First-principles data

We ran r²SCAN+rVV10 on ZrSeS2 in P21/m, No. 11 and found that its conduction-band effective mass along b is 0.36 m_0, its electron m* at 6° relative to the a axis is 1.4 m_0 and its electron m* at 6° relative to the a–b plane normal is 4.0 m_0.

When Pd8CuAu3 in P1, No. 1 is calculated with r2SCAN, the V/N is 15.3 Å³/atom.